CoAl6, film with its surfaces parallel to the (001) planes, about 13 Å thick, with Ga for the outermost Al by optB86b-vdW => electronic DOS in a window of about ±0.2 eV centered on the Fermi energy 0.448 states/eV per atom
CdMn3Te4(10-10) surface [P-3m1, trigonal], 7.3 Å film by DFT-PBE (remark: not the ground state) => specific surface energy 0.30 J/m2